- Er2Pd2In(110) slab (space group P4/mbm), terminated by a half-occupied layer of In, with Er beneath: r²SCAN surface relaxation Δz of the outer In atoms (relative to the slab center, outward positive) -0.14 Å